At the r²SCAN level, N at the Σ3 (110) twist grain boundary in bcc Mo (one solute atom per 0.84 nm²) (remark: not checked against measurements) shows an E(solute at its most stable site on either fracture surface) − E(solute on an interstitial site in bulk Mo) of -2.49 eV.